Calculated properties

Within HSE06, the (110) tetragonal Ir$_{2}$RuW$_{3}$ surface [P4/mmm] (7.8 Å film) is found to have a computed band gap of 0.00 eV.

the (311) diamond cubic Sn surface (5.9 Å film, hydrogen-capped) was studied in PBEsol+D3(BJ) (remark: doubtful: it includes the strain energy of another functional's geometry), where its surface energy relative to the bulk and H2 molecules equals 0.702 J/m².

Within SevenNet-0 (machine-learned potential), the (010) orthorhombic GaNiV$_{4}$ surface [Cmmm] (6.2 Å film) is found to have a surface energy of 3.30 J/m².

the (110) tetragonal Al$_{3}$Ga$_{2}$N$_{5}$ surface [I4/mmm] (8.2 Å film) was studied in r²SCAN+rVV10, where its ionization potential equals 4.75 eV.